Calculated properties

Q: What does PBEsol+D3(BJ) give for Hg5S2Se2Te in C222 (remark: doubtful: it includes the strain energy of another functional's geometry)?
A: The energy measured from that of the Imm2 ordering with an unlike-pair fraction of 29% is -0.195 meV/atom.

Q: What does B3LYP give for Sn2Si5Ge7 in Imm2 (Imm2 ordering, 43% unlike pairs) (remark: doubtful: it includes the strain energy of another functional's geometry)?
A: The energy measured from that of the Imm2 ordering with an unlike-pair fraction of 29% is 1.187 meV/atom.

Q: What does PET-OMat-S (machine-learned potential) give for In7P5As2 in Imm2 (Imm2 order with 48% unlike pairs)?
A: The energy measured from that of the Imm2 ordering with an unlike-pair fraction of 29% is -0.256 meV/atom.